Simulation summary

Crystal	Symmetry	System	Theory	Remark	Result
a-GaZnO (Ga:Zn = 1:2)	-	O atom (bonded to 2 Ga and 1 Zn; 2.74 Å from the defect) at an O vacancy (charge 0; the missing O was bonded to 3 Ga and 1 Zn; nearest metals Ga at 1.6 Å, Ga at 1.7 Å, Ga at 2.1 Å, Zn at 2.4 Å and Ga at 3.1 Å)	r²SCAN	such values missed their lab check; a learned potential made the glass	¹⁷O NMR quadrupolar coupling parameter C_Q 4.75 MHz; electric-field-gradient (EFG) asymmetry η 0.75
clean InP(110)	-	etch step *InCl + Cl2(g) → *InCl-Cl + Cl (on 1 P), where Cl is shared with In (Cl2 splitting its Cl-Cl bond; once the site has reacted with 1 Cl2), 1.47 nm² cell	ωB97M-V//r2SCAN+rVV10	not checked against measurements; a barrierless path may exist; a higher saddle may lie on the way; a lower path may exist; the saddle covers only a later part of the step; the saddle covers only part of the step	energy barrier for the back reaction 0.08 eV
monoclinic HfO2	P21/c	Mg on Hf's site next to Zr on Hf's site, charge -2, atom: Zr with 7 O at 1.99 to 2.32 Å, part of the defect	HSE06 ΔSCF on r2SCAN geometries	such values missed their lab check, which had only other elements	Zr 3d BE shift referenced to the zirconium-on-hafnium defect with charge 0 -0.52 eV
amorphous InGaZnO4 capped with amorphous HfO2	-	O atom (bonded to 1 H at 0.96 Å, 1 Zn at 2.15 Å and 2 In at 2.24 to 2.35 Å; bonded to the added H; 4.9 Å into the amorphous InGaZnO4 from the interface) at a Ga vacancy with added 2 H (charge -1; 4.0 Å into the amorphous InGaZnO4 from the interface) in a stack	PBEsol ΔSCF on HSE06 geometries	atoms' shifts narrowly missed their lab check; one small model of the interface; includes a wider rearrangement of the stack; the passivant doesn't stay bonded at the defect	O 1s binding energy shift relative to the average inside the defect-free amorphous InGaZnO4 1.54 eV; initial-state contribution to the O 1s core-level shift relative to the mean line position inside defect-free amorphous InGaZnO4 0.84 eV; total minus initial-state O 1s BE shift, both measured from the mean line inside the amorphous InGaZnO4 with the defect absent 0.70 eV